We ran rev-vdW-DF2//r²SCAN+rVV10 on the etch step (*O)2SnF2 + HF(g) → (*O)SnF3···*OH (HF adding across the Sn-O back bond; once the site has reacted with 1 HF; Sn in place of the reacting Si atom; the site also has a dative bond to *OH) on OH-terminated SiO2(101) (α-cristobalite, single silanols, 4.9 OH nm⁻²) (1.63 nm² cell) (remark: r2SCAN+rVV10 missed its lab check on barriers) and found that its activation energy from the adsorbed state is 0.20 eV, its transition-state energy minus the sum of the isolated reactant energies is -0.31 eV and its Ea,rev is 0.34 eV.
We ran RPBE//r²SCAN+rVV10 on the reaction Si3H8(g) → SiH(SiH3)2* + H* (dissociative adsorption) at two top atoms that surface each other across a trough (bare Si and bare Si) on otherwise H-covered Si(110) (1.25 nm² cell) (remark: r2SCAN+rVV10 missed its lab check on barriers; the saddle may be that of another motion) and found that its activation energy from the adsorbed state is 0.01 eV, its ΔE‡ measured from the infinitely separated reactants is 0.40 eV, its Ea,rev is 2.10 eV and its energetic span δE, max(Ej − Ei) with state j after state i is 0.40 eV.